First-principles data

formula	symmetry	case	method	remark	result
CrTi2N3 (chromium titanium nitride)	P-3m1	-	PBE	-	resistivity times mean free path, ρλ (mean over directions) 8.378 10⁻¹⁶ Ω m²; resistivity times mean free path, ρλ (in the basal plane) 7.744 10⁻¹⁶ Ω m²; resistivity times mean free path, ρλ (along c) 10.02 10⁻¹⁶ Ω m²
Ge2ZrSnO6	Fm-3m	-	MACE-MPA-0 (machine-learned potential)	-	lowest optical phonon at the zone centre (negative if imaginary) -261.8 cm⁻¹
B4AlNAs4	R3m	-	GFN1-xTB (tight binding)	-	volume 12.8 Å³ per atom
SnSe2 (tin selenide)	-	2D sheet	LDA	-	formation energy -0.28 eV per atom
Ga4TeSeS2	P3m1	-	PBE+D3(BJ)	-	electron effective mass 0.13 electron masses
Ru-Co-Ni-Al compound RuCoNi3Al5	Amm2	[010] axis strained uniaxially by -1.5%	LDA	-	magnetic moment 0.02 μB per atom
Ga3Al2N2As3	R3m	-	PBE+D3(BJ)	-	calculated band gap 0.00 eV
HfSe2 (hafnium selenide)	-	2D sheet	HSE06@PBE	-	calculated band gap 1.22 eV
TaTiCN	R3m	-	PBE	-	volume 10.4 Å³ per atom
ZnCdGaAl3O8	R3m	under biaxial strain of +0.75% in the (0001) plane	PBEsol	-	volume 10.3 Å³ per atom
Li4HfCO6	C2	at 16 GPa	r2SCAN	-	calculated smallest direct gap 5.027 eV
Mo2SeTe3	-	sheet, -1% uniaxial strain along a shortest lattice vector	PBEsol	doubtful	ionization energy 5.12 eV